PET-OMAD-S+D3(BJ) (machine-learned potential) run on Cd3STe2 (space group P3m1) finished: elastic constant C44 = 11.83 GPa, isotropic Poisson ratio (VRH) = 0.370, speed of sound (longitudinal, polycrystalline) = 3.436 km/s, isotropic aggregate VS = 1.559 km/s, Debye temperature from elastic wave velocities = 168.8 K
RPBE run on Sc2O2S (space group I4/mmm) finished: elastic constant C44 = -18.01 GPa